Calculated properties

GeSi7C7Sn (No. 25), neutral carbon self-interstitial, 32-atom cell, from the pure elements; MS0 (remark: doubtful: it includes the strain energy of another functional's geometry); formation enthalpy: 3.3 eV
Ba5LaO6 (C2/m), neutral Ba vacancy (site 3 of 3), 36-atom cell, from the pure elements; MACE-MPA-0 (machine-learned potential); formation enthalpy: 1.0 eV
NaYP2S6 (No. 2), neutral phosphorus vacancy (site 1 of 2), 40-atom cell, from the pure elements; MACE-MPA-0 (machine-learned potential); formation enthalpy: 2.3 eV
LaTiO3 (No. 2), neutral lanthanum self-interstitial, 30-atom cell, from the pure elements; rev-vdW-DF2 (remark: doubtful: it includes the strain energy of another functional's geometry); formation enthalpy: 1.0 eV
Hf5TiN6 (No. 155), neutral interstitial boron, 48-atom cell, from the pure elements; vdW-DF2 (remark: doubtful: it includes the strain energy of another functional's geometry); formation enthalpy: 5.2 eV
Ba3ScTi2O9 (No. 164), neutral interstitial nitrogen, 30-atom cell, from the pure elements; PBEsol; formation enthalpy: 1.7 eV
CoPtGe2 (P21/m), neutral Ge vacancy (6-fold site), 32-atom cell, from the pure elements; PBEsol; formation enthalpy: 3.2 eV
Al3PSb2 (No. 156), neutral aluminum vacancy (site 3 of 6), 36-atom cell, from the pure elements; PBEsol; formation enthalpy: 2.3 eV
In5GaS8 (No. 82), neutral indium self-interstitial, 28-atom cell, from the pure elements; HSE06 (remark: doubtful: it includes the strain energy of another functional's geometry); formation enthalpy: 1.7 eV
FePt2Ni (P4/mmm), neutral Fe-on-Pt antisite, 32-atom cell, from the pure elements; r²SCAN; formation enthalpy: 0.3 eV
Ti3VMn4 (No. 123), neutral vanadium-on-manganese antisite (8-fold site), 32-atom cell, from the pure elements; PBEsol (remark: doubtful: the cells may be in different spin or electronic states, so their differences needn't come from the stated change); formation enthalpy: 1.0 eV
Ga6P3As2Sb (No. 25), neutral phosphorus vacancy (site 3 of 3), 24-atom cell, from the pure elements; LDA (remark: doubtful: it includes the strain energy of another functional's geometry); formation enthalpy: 2.7 eV
In2GaP3 (No. 25), neutral indium vacancy (site 1 of 3), 24-atom cell, from the pure elements; WC (remark: doubtful: it includes the strain energy of another functional's geometry); formation enthalpy: 3.7 eV
LaSc2Zn (No. 123), neutral lanthanum vacancy, 32-atom cell, from the pure elements; r²SCAN+D3(BJ); formation enthalpy: 1.9 eV
BiGaSnTe (No. 160), neutral bismuth vacancy, 28-atom cell, from the pure elements; rMS-RPBEl (remark: doubtful: it includes the strain energy of another functional's geometry); formation enthalpy: 0.3 eV
Y2CI2 (No. 164), neutral yttrium vacancy, 45-atom cell, from the pure elements; HSE06+D3(BJ) (remark: doubtful: it includes the strain energy of another functional's geometry); formation enthalpy: 7.3 eV
WSe6ICl6 (No. 2), neutral chlorine-on-selenium antisite (site 3 of 3), 28-atom cell, from the pure elements; r²SCAN (remark: doubtful: it includes the strain energy of another functional's geometry); formation enthalpy: -0.3 eV
Zr3W3Al2C4 (P-3m1), neutral C-on-Al antisite, 48-atom cell, from the pure elements; PET-MAD-S 1.6 (machine-learned potential); formation enthalpy: 4.1 eV
MnRhAsO (No. 129), neutral manganese vacancy, 32-atom cell, from the pure elements; r²SCAN; formation enthalpy: 1.4 eV
CaZrCu2 (P4/mmm), neutral Cu vacancy, 32-atom cell, from the pure elements; r²SCAN+SOC (remark: doubtful: it includes the strain energy of another functional's geometry); formation enthalpy: 1.0 eV
YbCu4In (F-43m), neutral In-on-Yb antisite, 24-atom cell, from the pure elements; PBEsol; formation enthalpy: 1.4 eV
Cd5HgTe6 (P1), neutral Te vacancy (site 1 of 6), 24-atom cell, from the pure elements; HSE06; formation enthalpy: 2.8 eV
Ta2Sn2S7Se (No. 156), neutral tantalum-on-tin antisite (site 2 of 2), 48-atom cell, from the pure elements; rVV10; formation enthalpy: -1.6 eV
Nb5Mo4Cu (No. 123), neutral copper-on-molybdenum antisite (8-fold site), 40-atom cell, from the pure elements; BEEF-vdW (remark: doubtful: it includes the strain energy of another functional's geometry); formation enthalpy: 0.8 eV